{"compound": "Cp adsorbed on Ru(10-11)", "method": "rev-vdW-DF2", "shortest C-Ru distance (adsorbate C, surface Ru) [Å]": 2.16, "max. C-C bond length (adsorbate) [Å]": 1.49}